Compound	System	Method	Remark	¹⁷O C_Q [MHz]
amorphous In-Ga-Zn oxide (In:Ga:Zn = 3:1:2)	O atom (bonded to 4 In; 2.83 Å from the defect) at an O vacancy holding one H (charge +1; as H on metal; the missing O was bonded to 4 In; nearest metals In at 2.1 Å, In at 2.3 Å, In at 2.3 Å, In at 2.5 Å and Ga at 3.5 Å)	HSE06 on r²SCAN geometries	such values missed their lab check; a learned potential made the glass	-1.83